Formula  Symmetry  Case  Method  Remark  Result
(001)-oriented RhCa₃Sr surface  P1̄  14.1 Å thin film  r2SCAN+SOC  -  surface energy σ 0.47 J/m²
BiAu₂Sr₂  P4/mbm  In-on-Au substitution, 1/12 substitution  HISS  -  density of states N(E) averaged over approximately EF ± 0.4 eV 0.414 states/eV per atom
Pt₂Fe  P6₃/mmc  -  DFT (r2SCAN)  -  V/N 14.6 Å3/atom
CsO3Cl  R3m  -  DFT (LDA)  -  calculated energy gap 5.23 eV
ScLuCl₄Br₂  C2  -  r2SCAN+D3(BJ)  -  effective mass of electrons 1.73 m_e
MgAg8In2  C2/m  (100) surface, 13.9 Å film  DFT (LDA)  doubtful: it includes the strain energy of another functional's geometry  surface energy σ 1.21 J/m²
NiRhMo₂  Pmmm  neutral Ni-on-Mo antisite defect, 32-atom supercell  DFT (PBEsol)  -  density of states N(E) averaged over approximately EF ± 0.4 eV 0.872 states/eV per atom
(101̄1)-oriented Cu₂Hf surface  P6/mmm  15.6 Å thin film  DFT (r2SCAN)  -  density of states N(E) averaged over approximately EF ± 0.2 eV 0.582 states/eV per atom
PuRh3  Pm-3m  (111) surface, 9.1 Å film  HSE03  doubtful: it includes the strain energy of another functional's geometry  surface energy σ 1.36 J/m²
ordered TaW₀.₅Mo₀.₅Co₄  P3m1  Nb-on-Ta substitution (next to 12 Co, 3 Ta and 1 W), 1/6 substitution  DFT (PBEsol)  -  energy of substitution 0.20 eV
(112̄0)-oriented Sn₂AuSb surface  R3m  6.2 Å thin film  hybrid DFT (HSE06)  -  WF 4.34 eV
LuLaO₂Te  I4mm  -  DFT (PBEsol)  -  c44 12.30 GPa; VRH Poisson's ratio 0.331
CuAgAl2STe3  P1  -  rSCAN  doubtful: it includes the strain energy of another functional's geometry  enthalpy of formation -0.53 eV atom⁻¹
(112̄0)-oriented SnZnIrSr surface  R3m  8.8 Å thin film  hybrid DFT (HSE06)  doubtful  calculated minimum direct band gap 0.248 eV
Al₂RhRu₂Ti  P4mm  -  DFT (r2SCAN)  -  V/N 13.7 Å3/atom
sinoite (disilicon dinitride oxide)  -  H-on-O substitution, 1/12 substitution  DFT (r2SCAN)  -  energy of substitution 7.02 eV
Te₂Se  R3m  nanosheet, 2-layer  TASK  doubtful  valence band maximum below the vacuum level 5.82 eV
Co₅Ca  P6/mmm  -  DFT (PBEsol)  -  density of states N(E) averaged over approximately EF ± 0.4 eV 1.385 states/eV per atom; DOS spin polarization near EF -74.47 %; largest single-site spin moment (m_max) 1.682 Bohr magnetons
Nb₆TaTi  Amm2  neutral vacant Ta site, 32-atom supercell  DFT (r2SCAN)  -  maximum atomic displacement in the host lattice 0.233 Å
Pd3Ni  I4/mmm  (100) surface, 5.7 Å film  PET-OMat-S (machine-learned potential)  -  surface energy σ 1.62 J/m²
Al₂Ru₃Ti  P4/mmm  neutral Ti-on-Al antisite defect, 24-atom supercell  DFT (PBEsol)  -  density of states N(E) averaged over approximately EF ± 0.4 eV 0.587 states/eV per atom
In5GaAs2Sb4  C2  -  DFT (PBEsol)  -  V/N 31.3 Å3/atom
Al₆Te₅Se  -  nanosheet  DFT (r2SCAN)  doubtful  CBM depth below vacuum 3.15 eV
(100)-oriented Sr₂Sb₂Te surface  I4/mmm  8.6 Å thin film  r2SCAN+SOC  doubtful: it includes the strain energy of another functional's geometry  surface energy σ 0.45 J/m²